Computed values

According to PBEsol, huntite-type LaFe₃B₄O₁₂ (ε_biax = -0.75% in the (0001) plane) (remark: not the ground state) has a net magnetic moment of 0.75 μB per atom.

At the PBEsol level, hexagonal NdAuPb [P6₃/mmc] shows a net magnetic moment of 1.24 μB per atom.